First-principles data

Formula & Case & Theory & Remark & Si 2p3/2 binding energy (referenced to the Fermi level, calibrated to one measured line) [eV] & Si 2p3/2 relative binding energy (substrate line set to zero) [eV] \\
\hline
clean (010) face of orthorhombic NiSi (Pnma, shortest axis b) & surface Si atom (bonded to 4 Ni and Si, and to Mo of the adsorbate; 0.2 Å above the adsorbate-free surface's top heavy atom) beside reacted MoOCl4 (split into Cl3MoO (on Ni and Si) and Cl (on Si)), surface coverage 0.89 nm⁻² & PBEsol ΔSCF on r2SCAN+rVV10 geometries & its lab check passed, but had no case like this; the thin slab distorts; the surface is metastable, as it has a lower form; other products may be lower & 99.02 & -0.75 \\